Calculated properties

We ran DFT-PBEsol on orthorhombic TiNbO4 (Cmmm) and found that its density of states within about 0.2 eV of the Fermi energy is 0.567 states/eV per atom.

We ran PBE+D3(BJ) on the (110) face of orthorhombic SrAg2 (Imma) (4.1 Å film) and found that its density of states within about 0.2 eV of the Fermi energy is 0.346 states/eV per atom.

When monoclinic PtPd2Hg (C2/m) is calculated with DFT-PBE, the density of states within about 0.2 eV of the Fermi energy is 0.957 states/eV per atom and the mean Fermi velocity ⟨v_F⟩ is 3.060 10⁵ m/s.

When C54 titanium disilicide (Fddd) is calculated with BLYP, the density of states within about 0.2 eV of the Fermi energy is 0.380 states/eV per atom.

When a (001) film of TaC (about 9 Å thick, with Zr for the outermost Ta) is calculated with DFT-PBEsol, the density of states within about 0.2 eV of the Fermi energy is 0.244 states/eV per atom.

When the (010) face of monoclinic WMoGe2Si2 (Cm) (9.8 Å film) is calculated with DFT-PBE, the density of states within about 0.2 eV of the Fermi energy is 0.585 states/eV per atom.

We ran DFT-PBE on the (110) surface of B2 CoFe (Pm-3m) (4.0 Å film) and found that its density of states within about 0.2 eV of the Fermi energy is 0.762 states/eV per atom, its DOS spin polarization near E_F is -55.60 % and its largest single-site spin moment (m_max) is 2.785 μB.

When a (10-10) film of PdTe2 (about 10 Å thick, with Se for the outermost Te) is calculated with DFT-r2SCAN, the density of states within about 0.2 eV of the Fermi energy is 0.335 states/eV per atom.

We ran DFT-PBEsol on the (100) face of orthorhombic TaNbN2 (Imm2) (4.4 Å film) and found that its density of states within about 0.2 eV of the Fermi energy is 0.813 states/eV per atom.

When a two-dimensional structure of monoclinic TaNbSe2Te2 (Cm) (1 layer) is calculated with PBE+D3(BJ), the density of states within about 0.2 eV of the Fermi energy is 0.847 states/eV per atom.

We ran revPBE on a two-dimensional structure of rhombohedral TaSTe (R3m) (3 layers) and found that its density of states within about 0.2 eV of the Fermi energy is 0.980 states/eV per atom.

When the (11-20) face of rhombohedral NiAl6 (R-3m) (4.2 Å film) is calculated with DFT-r2SCAN (remark: doubtful), the density of states within about 0.2 eV of the Fermi energy is 0.589 states/eV per atom.

When the (010) face of monoclinic CuIn2 (C2/m) (8.6 Å film) is calculated with optB86b-vdW (remark: doubtful), the density of states within about 0.2 eV of the Fermi energy is 0.501 states/eV per atom.

We ran DFT-PBEsol on the (110) face of orthorhombic CoPd (Pmmm) (6.4 Å film) and found that its density of states within about 0.2 eV of the Fermi energy is 1.133 states/eV per atom, its DOS spin polarization near E_F is -63.89 % and its largest single-site spin moment (m_max) is 1.949 μB.

When the (10-10) face of hexagonal molybdenum monophosphide (MoP) (P6_3/mmc) (8.3 Å film) is calculated with DFT (LDA), the density of states within about 0.2 eV of the Fermi energy is 0.670 states/eV per atom.

When a sheet of VS2 (P-3m1) (2 layers) is calculated with PBE+D3(BJ), the density of states within about 0.2 eV of the Fermi energy is 0.694 states/eV per atom.